Computed values

According to LAK on r2SCAN geometries, a Ga atom (neighbours O at 1.81, 1.83 and 1.84 Å; H at 1.62 Å; nearest metal Zn at 3.03 Å; 1.62 Å from the defect) at an O vacancy holding one H (charge +1; as H on metal; the missing O was bonded to 1 In, 1 Ga and 2 Zn; nearest metals Ga at 1.9 Å, Zn at 2.0 Å, In at 2.1 Å, Zn at 2.6 Å and Ga at 3.5 Å) in a-InGaZnO₄ model prepared by cooling at 270 K/ps (remark: such values missed their lab check; a learned potential made the glass) has a C_Q(⁷¹Ga) of -7.4 MHz and a quadrupole asymmetry parameter η of 0.78.